{"formula": "HfSSe", "sg": "P3m1", "case": "sheet, 3 layers", "xc": "rVV10", "electron affinity (EA) [eV]": 5.16}
{"formula": "CuSbSr(112̄0) surface", "sg": "No. 194", "case": "8.9 Å film", "xc": "PBE", "electron affinity (EA) [eV]": 2.85}
{"formula": "S₄TiZr(010) surface", "sg": "No. 11", "case": "3.7 Å film", "xc": "PBEsol", "electron affinity (EA) [eV]": 4.98}
{"formula": "AsIn₂Sb(100) surface", "sg": "No. 31", "case": "4.5 Å film", "xc": "HSEsol", "electron affinity (EA) [eV]": 3.60}
{"formula": "AlAs₄Ga₃(112̄0) surface", "sg": "No. 156", "case": "6.1 Å film", "xc": "PBEsol", "electron affinity (EA) [eV]": 4.40}
{"formula": "layered hexagonal AlN(0001) surface", "case": "18.8 Å film", "xc": "HSE06@PBE", "electron affinity (EA) [eV]": 1.64, "experimental value": "AlN (phase not stated): electron affinity = 1.9 eV (clean surface, approximate)"}
{"formula": "AlInN₂(110) surface", "sg": "No. 122", "case": "6.6 Å film", "xc": "HSE06", "electron affinity (EA) [eV]": 3.88}
{"formula": "m-HfO₂(001) surface", "case": "7.8 Å film", "xc": "HSE06@PBE", "electron affinity (EA) [eV]": 2.36, "experimental value": "HfO2 (phase not stated): electron affinity = 2.7 eV"}
{"formula": "β-GaSe", "case": "two-dimensional crystal, 3 layers", "xc": "LDA", "electron affinity (EA) [eV]": 4.45, "experimental value": "GaSe (phase not stated): electron affinity = 3.35 eV"}
{"formula": "CdS₂Zn(101̄0) surface", "sg": "No. 186", "case": "6.9 Å film", "xc": "PW91", "electron affinity (EA) [eV]": 4.44}
{"formula": "BaO₄W(110) surface", "sg": "No. 141", "case": "11.3 Å film", "xc": "PBE", "electron affinity (EA) [eV]": 2.42}
{"formula": "PS₃Zn", "sg": "No. 12", "case": "two-dimensional crystal, 1 layer", "xc": "HSE06@PBE", "electron affinity (EA) [eV]": 3.36}
{"formula": "MoS₂Se₂W", "sg": "No. 8", "case": "two-dimensional crystal, 2 layers", "xc": "PBE", "remark": "doubtful", "electron affinity (EA) [eV]": 4.07}
{"formula": "3R-MoSe₂", "case": "two-dimensional crystal, 2 layers", "xc": "r²SCAN+rVV10", "remark": "doubtful", "electron affinity (EA) [eV]": 4.07}
{"formula": "BrPZn₂", "case": "two-dimensional crystal", "xc": "r2SCAN", "remark": "doubtful", "electron affinity (EA) [eV]": 3.74}
{"formula": "skippenite (Bi₂Se₂Te)", "sg": "No. 166", "case": "two-dimensional crystal, 2 layers", "xc": "PBE0@PBE", "electron affinity (EA) [eV]": 4.37}
{"formula": "S₄SnZr(110) surface", "sg": "No. 74", "case": "10.2 Å film", "xc": "PBEsol", "electron affinity (EA) [eV]": 4.88}
{"formula": "SnGeS2Se2", "sg": "Pm", "case": "sheet, 3 layers", "xc": "PBE+D3(BJ)", "remark": "doubtful", "electron affinity (EA) [eV]": 5.39}
{"formula": "S₃Sb₄Te₃", "sg": "No. 12", "case": "two-dimensional crystal, 1 layer", "xc": "HSE06@PBE", "electron affinity (EA) [eV]": 4.35}
{"formula": "quartz (O₂Si)", "sg": "No. 152", "case": "(0001) slab, 9.1 Å film", "xc": "r2SCAN", "electron affinity (EA) [eV]": 4.40, "experimental value": "O2Si (amorphous): electron affinity = 0.9 eV (300 K, approximate)"}
{"formula": "SnPtS4", "sg": "Imma", "case": "(110) surface, 7.6 Å film", "xc": "PBE0@PBE", "electron affinity (EA) [eV]": 4.81}
{"formula": "InAlPAs", "sg": "P3m1", "case": "(11-20) surface, 4.1 Å film", "xc": "PBE", "electron affinity (EA) [eV]": 3.64}
{"formula": "Cl₄MgZn", "case": "copper incorporated on the zinc sublattice in a sheet, 16.7% Cu", "xc": "PBE", "electron affinity (EA) [eV]": 6.80}
{"formula": "tetragonal F₂Mg(110) surface", "case": "6.5 Å film", "xc": "PBE", "electron affinity (EA) [eV]": 3.00}
{"formula": "Br₂NbSSe", "sg": "No. 2", "case": "two-dimensional crystal, 1 layer", "xc": "HSE06@PBE", "electron affinity (EA) [eV]": 3.23}
{"formula": "InLa₂O₆Sc(010) surface", "sg": "No. 14", "case": "11.5 Å film", "xc": "PBE", "electron affinity (EA) [eV]": 2.78}
{"formula": "α-SnO", "sg": "P4/nmm", "case": "sheet, 1 layer", "xc": "LDA", "electron affinity (EA) [eV]": 2.74, "experimental value": "SnO (P4/nmm): electron affinity = 3.8 eV (printed film about 4 nm thick, UPS)"}
{"formula": "GaIn₂P₃(100) surface", "sg": "No. 119", "case": "8.1 Å film", "xc": "PBE+D3(BJ)", "electron affinity (EA) [eV]": 4.00}
{"formula": "AsB₃PSb(112̄0) surface", "sg": "No. 156", "case": "3.4 Å film", "xc": "WC", "electron affinity (EA) [eV]": 3.93}
{"formula": "Ga₂SeTe", "sg": "No. 156", "case": "two-dimensional crystal, 3 layers", "xc": "r2SCAN", "remark": "doubtful", "electron affinity (EA) [eV]": 4.74}
{"formula": "MgSe₂Sr(110) surface", "sg": "No. 123", "case": "14.8 Å film", "xc": "PBEsol", "electron affinity (EA) [eV]": 3.47}
{"formula": "V2O5", "case": "(010) film, about 12 Å thick, with S for the outermost O", "xc": "r²SCAN+rVV10", "electron affinity (EA) [eV]": 5.67}